{"compound": "Fe-langasite Fe₃Sr₃SbSi₂O₁₄", "system": "(101̄0) slab", "method": "r2SCAN+U+rVV10", "E_surf [J/m^2]": 1.15}